Computed values

At the r2SCAN with HSE06 band edges level, the Sr_Al defect in CuAu-I AlGaAs2 (an ordered alloy, with the pure elements as reservoirs) (remark: not converged with the cell's size; not checked against measurements) shows a formation energy with Fermi level in mid gap of 1.35 eV and a most stable charge with Fermi level in mid gap of -1 e.
At the r2SCAN with HSE06 band edges level, the Au_i defect in c-BAs (with the pure elements as reservoirs) (remark: a lower state may be missing; not checked against measurements) shows a formation energy with Fermi level in mid gap of 7.45 eV and a most stable charge with Fermi level in mid gap of 1 e.
At the rev-vdW-DF2 with HSE06 band edges level, the Li_Ge defect in triclinic Ge4SeS3 (P-1) (an ordered alloy, on the 2i site with 3 S neighbours at a mean 2.44 Å, with the pure elements as reservoirs) (remark: not checked against measurements) shows a formation energy with Fermi level in mid gap of -1.58 eV and a most stable charge with Fermi level in mid gap of -1 e.
At the rev-vdW-DF2 with HSE06 band edges level, Sr on Zr's site in HfZrO4 (P21) (an ordered alloy, with the pure elements as reservoirs) (remark: not checked against measurements) shows a formation energy with Fermi level in mid gap of 3.64 eV and a most stable charge with Fermi level in mid gap of -2 e.
According to r2SCAN with HSE06 band edges + a polaron self-interaction correction, the K_B defect in cubic BN (F-43m) (with the pure elements as reservoirs) (remark: not converged with the cell's size; not checked against measurements) has a formation energy with Fermi level in mid gap of 16.42 eV and a most stable charge with Fermi level in mid gap of -1 e.
According to r2SCAN with HSE06 band edges, the Ba_Al defect in tetragonal AlInP2 (P-4m2) (with the pure elements as reservoirs) (remark: not converged with the cell's size; not checked against measurements) has a formation energy with Fermi level in mid gap of 1.54 eV and a most stable charge with Fermi level in mid gap of -1 e.
According to r2SCAN+rVV10 with HSE06 band edges, the Br_Se defect in clausthalite (PbSe) (with the pure elements as reservoirs) (remark: not checked against measurements) has a formation energy with Fermi level in mid gap of -0.35 eV and a most stable charge with Fermi level in mid gap of 1 e.
According to rev-vdW-DF2 with HSE06 band edges, the Au_i defect in tetragonal ZnMgSe2 (P-4m2) (an ordered alloy, with the pure elements as reservoirs) (remark: a lower state may be missing; not checked against measurements) has a formation energy with Fermi level in mid gap of 1.80 eV and a most stable charge with Fermi level in mid gap of 1 e.
At the r2SCAN with HSE06 band edges level, the Ca_In defect in cubic Al3InP4 (P-43m) (an ordered alloy, with the pure elements as reservoirs) (remark: not checked against measurements) shows a formation energy with Fermi level in mid gap of 0.14 eV and a most stable charge with Fermi level in mid gap of -1 e.
At the HSE06 hybrid DFT level, the Ta_i defect in 2H-MoTe2 (P63/mmc) (with the pure elements as reservoirs) (remark: a lower state may be missing; not converged with the cell's size; a hybrid suits this metal reservoir poorly; not checked against measurements) shows a formation energy with Fermi level in mid gap of 1.39 eV, a most stable charge with Fermi level in mid gap of 0.00 e, a formation energy with Fermi level at valence band top (charge +1) of 1.13 eV and a formation energy with Fermi level at valence band top (charge 0) of 1.39 eV.
At the rev-vdW-DF2 with HSE06 band edges level, the Gd_Ta defect in LiNbO3-type TaLiO3 (with the pure elements as reservoirs) (remark: the guest's 4f shell is frozen; not checked against measurements) shows a formation energy with Fermi level in mid gap of 2.05 eV and a most stable charge with Fermi level in mid gap of -2 e.
According to HSE06 hybrid DFT, the Mn_Cd defect in CdTe (with the pure elements as reservoirs) (remark: a hybrid suits this metal reservoir poorly; not checked against measurements) has a formation energy with Fermi level in mid gap of -0.83 eV, a most stable charge with Fermi level in mid gap of 0.00 e and a formation energy with Fermi level at valence band top (charge 0) of -0.83 eV.